Simulation summary

- Zn₃Au₄Ti [P4/mmm, tetragonal]: PET-OMAD-S (machine-learned potential) (remark: without LO-TO splitting) ω_max(Γ) 220 cm-1
- SrBaLi₂Sb₂ [P-3m1, trigonal]: HSE wavenumber of the lowest-lying optical phonon at the Brillouin zone centre (negative if imaginary) 71.06 cm-1
- Sn₄Te₅ [I4/m, tetragonal]: MACE-MPA-0 (machine-learned potential) formation energy per atom -0.25 eV per atom
- Sn₂PtCdO₆ [Cmmm, orthorhombic], +1.5% [001] uniaxial strain: r²SCAN wavenumber of the lowest-lying optical phonon at the Brillouin zone centre (negative if imaginary) 64.81 cm-1
- MgNaRbO₂ [C2/c, monoclinic], (001)-plane biaxial strain: +3%: GGA-PBEsol wavenumber of the lowest-lying optical phonon at the Brillouin zone centre (negative if imaginary) 43.49 cm-1, ε∞ (isotropic average) 3.096, direction-averaged n(0) 1.760
- PdTiGe [P-62m, hexagonal], -0.5% [11-20] uniaxial strain: HSE near-Fermi-level density of states (DOS, window half-width ≈ 0.2 eV) 0.226 states/eV per atom, total energy per atom referenced to zero strain 0.215 meV atom⁻¹, longitudinal stress in uniaxial tension (+) or compression (−) -0.878 GPa
- CaCo2SiSb [I4mm], -2.4% biaxial strain in the (001) plane: HSE atomic volume 16.4 A^3/atom
- Ga₃InSb₂As₂ [Pm, monoclinic]: MACE-MPA-0+D3(BJ) (machine-learned potential) K0 54 GPa
- AgAl5 [Pmmm]: MACE-MPA-0 (machine-learned potential) formation energy per atom 0.00 eV per atom
- Ga₃SbAs₂ [I-4m2, tetragonal]: MS1 atomic volume 25.0 A^3/atom
- Co₂KP₂ [I4/mmm, tetragonal]: r²SCAN atomic volume 17.5 A^3/atom
- AlAsO₄ (aluminium arsenate) [I-4, tetragonal], constrained to the AlPO₄ lattice: HSE06@PBE calculated bandgap 6.62 eV
- TaSn [P213]: HSE atomic volume 19.7 A^3/atom
- B₃N₂As [P3m1, trigonal], constrained to the B₃N₂P lattice: MACE-MPA-0 (machine-learned potential) (remark: without LO-TO splitting) ω_max(Γ) 1214 cm-1
- In4NP2As [P3m1]: r²SCAN (remark: without LO-TO splitting) ω_max(Γ) 512 cm-1
- Al₂InScN₄ [P-4m2, tetragonal]: DD-r2SCANH calculated bandgap 3.51 eV